First-principles data

When the step in which adsorbed CH3OH and adsorbed O react to give adsorbed CH3O and adsorbed OH on Mo(111) is calculated with optB88-vdW//rev-vdW-DF2 (remark: not checked against measurements), the ΔE_rxn (species adsorbed separately) is -0.56 eV.
We ran r²SCAN on r²SCAN+rVV10 geometries on 2H-WS2 (space group P63/mmc) with As replacing 1.56% of the S atoms (5.7×10²⁰ cm⁻³) (regular array of neutral impurities in a bulk layered crystal clamped at its undoped r2SCAN+rVV10 lattice) (remark: the same calculation in HSE06 missed its lab check) and found that its effect of spin-orbit interaction on the optical effective mass m*_opt (pure host, rigid bands, equal hole count) is 1 %.
We ran DFT-HSE06 on w-Zn0.67Mg0.33O containing uncompensated V_O at 4.17% of the O sites (unstressed single-domain crystal, disorder represented by a single Zn32Mg16O46 quasirandom cell) (remark: not checked against measurements) and found that its stress-form piezoelectric constant (e33) is 1.23 C/m², its stress-form piezoelectric constant (e31) is -0.51 C/m², its stress-form piezoelectric constant (e15) is -0.35 C/m² and its substrate-clamped piezoelectric coefficient (e31,f) is -1.11 C/m².
We ran r²SCAN+rVV10 on a regular Al-O bond near the interface of amorphous Al2O3 on β-Ga2O3(-201) (1.7 Å into the amorphous Al2O3 from interface 1, total charge 0, reaction: among the atoms of Al-O + H2, a step that breaks Al-O and forms Al-H) (remark: one path at one site in one model; a more direct path may be much lower; an end point may not be fully relaxed; not checked against measurements) and found that its activation energy of the reverse reaction is 0.38 eV.
When the reaction O-H* + MoCl5 → O-MoCl4* + HCl at a full inhibitor layer of butyltrihydroxysilane (bound by Si(nBu)(OH)3 + H* → SiC4H11O2* + H2O; 2.8 per nm²), less one molecule per cell, on a-SiO2 with a surface OH coverage of 4.1 per nm² (in-plane cell area 1.45 nm², pressure of the gas 10 Pa) is calculated with transition-state theory on optB88-vdW//r²SCAN+rVV10 (remark: not checked against measurements; one patch of a glass that a learned potential made; the slab has a lower form; with estimated vibrations), the base-10 logarithm of the per-site net rate in s⁻¹ at 250 °C, assuming no competing reactions is 0.1, the base-10 logarithm of the per-site net rate in s⁻¹ at 400 °C, assuming no competing reactions is 0.0 and the base-10 logarithm of the per-site net rate in s⁻¹ at 550 °C, assuming no competing reactions is -0.3.
When the aqueous cleavage of the Si-Si bond of SiF2-Si on an edge of a ten-atom cage cut from silicon and capped with H, as on a (100) face (a cluster model of silicon) by HF2⁻ (3 further explicit waters, etchant at 1 mol/L, associative path) is calculated with PBE0-D3(BJ)/SMD//B3LYP-D4 (remark: this method missed its lab check), the complexation free energy at 25 °C (reactant complex minus separated reactants) is 35.2 kJ mol⁻¹, the G_rel of the 1st TS (forming Si–F bond, 25 °C, zero at separated reactants) is 38.3 kJ mol⁻¹, the relative Gibbs energy of intermediate 1 (adduct, 25 °C, separated reactants = 0) is 10.7 kJ mol⁻¹, the relative free energy of the bond-cleaved second intermediate bearing a new group on its center (25 °C, sum of isolated reactants set to zero) is 45.2 kJ mol⁻¹, the Gibbs free energy of TS3 (H transfer) relative to the separated reactants at 25 °C is 46.8 kJ mol⁻¹ and the ΔG_PC relative to isolated reactants (T = 25 °C) is -91.5 kJ mol⁻¹.
When H atom elimination from CrO2H2 upon gas-phase electron capture to leave the CrO2H⁻ anion is calculated with B2GP-PLYP-D3(BJ)//ωB97X-D3(BJ) (remark: not checked against measurements; the double hybrid and the other functionals disagree), the thermochemical threshold E_th(0 K) is 0.32 eV.
We ran HISS on missing oxygen atom in the amorphous InGaZnO4 network (168-atom model no. 1, E_F = E_CBM, chemical potential from ½O2) (remark: a learned potential made the glass; not checked against measurements) and found that its formation energy at the most stable site in charge state +2 is 3.06 eV and its formation energy at the most stable site in charge state 0 is 2.70 eV.